At the PET-OMat-S (machine-learned potential) level, Ta5Ru (C2/m) (-3% uniaxial strain along [010]) shows a strain-induced change in total energy of 8.915 meV per atom and an applied uniaxial stress (σ > 0 for tension) of -5.490 GPa.

According to evGW@r2SCAN, orthorhombic KBa2AsO5 (Immm, #71) has a calculated bandgap of 4.58 eV.

At the r2SCAN meta-GGA level, tetragonal MgScNi (I4mm, #107) (remark: without LO-TO splitting) shows a maximum zone-center phonon frequency (no LO-TO splitting) of 282 1/cm.

According to SCAN+rVV10, chalcopyrite CdSiAs2 (I-42d) (+4.5% shear strain between [110] and [001]) has a strain-induced change in total energy of 6.782 meV per atom and a τ of 2.231 GPa.

According to DD-PBE0, orthorhombic ordered Ga0.5Al0.5BN2 (Amm2, #38) (+1.6% biaxial (001) strain at constant perpendicular cell length) has a calculated bandgap of 4.66 eV.

At the PET-OMat-S (machine-learned potential) level, orthorhombic WSnO4 ((001) biaxial strain, ε = +1%) shows a strain-induced change in total energy of 1.461 meV per atom and an average in-plane stress (tensile positive) of 1.609 GPa.

At the HSE12 level, cubic Ni2PbO4 (Fd-3m, #227) shows a magnetization M of 0.57 μ_B/atom.

According to HISS+SOC, In3SbTe2 (Immm) (at 1 GPa) has a calculated bandgap of 0.00 eV.